First-principles data

With PBEsol ΔSCF on r²SCAN+rVV10 geometries, we obtain for a C atom (in a molecule with no bond to the surface; bonded to H, O and C) of intact adsorbed benzaldehyde on ruthenium (0001) bearing a complete H adlayer in the fcc positions (coverage 0.99 per nm²) (remark: its lab check passed, but had no case like this; a charge-transfer final state, so the main line may lie higher) a C 1s core-level binding energy relative to E_F (calibrated against one experimental peak) of 285.63 eV.